DFT results

Within HSE12s, Y3SnTe2 in C2/m is found to have a D(E) averaged from about 0.4 eV below to about 0.4 eV above EF of 0.296 states/eV per atom.